Computed values

[transition-state theory on optB88-vdW//r2SCAN+rVV10 (no better than guessing on published processes)] amorphous WO3 with 4.1 OH per nm² (a model of tungsten's native oxide) versus methylated amorphous SiO2 (a model of SiOCH), with 2.8 Si-CH3 and 1.4 OH per nm², initial uptake of bis(ethylcyclopentadienyl)ruthenium after the inhibitor bis(dimethylamino)dimethylsilane (100 Pa; a layer with a one-molecule gap in each cell wherever it stays, which leaves SiOCH with none), P_prec = 10 Pa (remark: r2SCAN+rVV10 missed its lab check on sticking probabilities; first steps on ideal surfaces, not a film's selectivity; one patch of a glass that a learned potential made; the limits are for a further step that takes 1 s or no time; the slab may have a lower form; this approach missed its lab check on selectivity; uptake on SiOCH may be too high; uptake on oxidised W is rough): lower bound on log₁₀(r_W,ox/r_SiOCH) for oxidized W at 150 °C = 2.3, upper limit of lg(R_W,ox/R_SiOCH) at T = 150 °C = 18.1